DFT results

formula & symmetry & case & theory & result \\
\hline
SiCl3 & R-3 & at 0.5 GPa & HSE06+D3 & volumetric strain -7.496 % \\
alpha-O & C2/m & at 3 GPa & HSE06+D3 & calculated band gap E$_g$ 3.57 eV \\